| formula | symmetry | case | method | remark | result |
|---|---|---|---|---|---|
| baddeleyite-type hafnium(IV) oxide | - | Sn(Hf)–Y(Hf) center, energetically preferred configuration in each charge state | HSE06 | not checked against measurements | relaxation volume (charge 0) 9.0 Å³ |
| zinc-blende gallium monoarsenide | - | S(As)–V(Ga) center, energetically preferred configuration in each charge state | r2SCAN | - | relaxation volume (charge -2, Fermi level at the valence band top) -16.9 Å³; relaxation volume (charge -2, Fermi level at the conduction band bottom) -52.3 Å³; slope of the formation energy with tensile biaxial strain in the (001) plane (charge -2, Fermi level at the valence band top) 87 meV/%; slope of the formation energy with tensile strain under uniaxial stress along [110] (charge -2, Fermi level at the valence band top, minimum over orientations) 36 meV/%; slope of the formation energy with tensile strain under uniaxial stress along [110] (charge -2, Fermi level at the valence band top, maximum over orientations) 50 meV/% |
| tetragonal rutile tin(IV) oxide | - | Ga(Sn)–Nb(Sn) center, energetically preferred configuration in each charge state | HSE06 | not checked against measurements | relaxation volume (charge 0) -6.5 Å³; slope of the formation energy with tensile biaxial strain in the (001) plane (charge 0) 72 meV/%; slope of the formation energy with tensile strain under uniaxial stress along [100] (charge 0) 15 meV/% |
| c-diindium trioxide | - | Mg(In)–Zr(In) center, energetically preferred configuration in each charge state | HSEsol | not checked against measurements | relaxation volume (charge 0) -5.0 Å³; slope of the formation energy with tensile biaxial strain in the (001) plane (charge 0, minimum over orientations) 49 meV/%; slope of the formation energy with tensile biaxial strain in the (001) plane (charge 0, maximum over orientations) 61 meV/%; slope of the formation energy with tensile strain under uniaxial stress along [110] (charge 0, minimum over orientations) 12 meV/%; slope of the formation energy with tensile strain under uniaxial stress along [110] (charge 0, maximum over orientations) 24 meV/% |
| alpha-aluminum(III) oxide | #167 | Sc(Al), energetically preferred configuration in each charge state | HSE06 | not checked against measurements | relaxation volume (charge -1, Fermi level at the valence band top) 10.7 Å³; relaxation volume (charge -1, Fermi level at the conduction band bottom) 2.4 Å³ |
| diamond cubic elemental silicon | #227 | Bi(Si)–Se(Si) center, energetically preferred configuration in each charge state | r2SCAN | - | relaxation volume (charge 0) 18.2 Å³; slope of the formation energy with tensile biaxial strain in the (001) plane (charge 0) -139 meV/%; slope of the formation energy with tensile strain under uniaxial stress along [110] (charge 0, minimum over orientations) -90 meV/%; slope of the formation energy with tensile strain under uniaxial stress along [110] (charge 0, maximum over orientations) -41 meV/% |
| 4H-carborundum | #186 | substitutional vanadium impurity at the Si site, energetically preferred configuration in each charge state | HSE06 | not checked against measurements | relaxation volume (charge -1, Fermi level at the valence band top) 6.3 Å³; relaxation volume (charge -1, Fermi level at the conduction band bottom) 5.9 Å³; slope of the formation energy with tensile biaxial strain in the (001) plane (charge -1, Fermi level at the valence band top) -157 meV/%; slope of the formation energy with tensile strain under uniaxial stress along [100] (charge -1, Fermi level at the valence band top) -62 meV/% |
| rutile GeO2 | P42/mnm | interstitial Zn, in the lowest form on its migration path | r2SCAN | not checked against measurements | relaxation volume (charge +2, Fermi level at the valence band top) 16.9 Å³; relaxation volume (charge +2, Fermi level at the conduction band bottom) 33.4 Å³ |
| wurtzite AlN | P63mc | Be on Al's site next to Hf on Al's site, in its lowest form at each charge | HSE06 | not checked against measurements | relaxation volume (charge -1, Fermi level at the valence band top) 4.9 Å³; relaxation volume (charge -1, Fermi level at the conduction band bottom) -2.1 Å³; slope of the formation energy with tensile biaxial strain in the (001) plane (charge -1, Fermi level at the valence band top) -253 meV/%; slope of the formation energy with tensile strain under uniaxial stress along [100] (charge -1, Fermi level at the valence band top, minimum over orientations) -97 meV/%; slope of the formation energy with tensile strain under uniaxial stress along [100] (charge -1, Fermi level at the valence band top, maximum over orientations) -82 meV/% |
| monoclinic zirconium(IV) oxide | #14 | Ta(Zr)–H(i) center, energetically preferred configuration in each charge state | r2SCAN | not checked against measurements | relaxation volume (charge -1, Fermi level at the valence band top) 0.3 Å³; relaxation volume (charge -1, Fermi level at the conduction band bottom) 0.2 Å³ |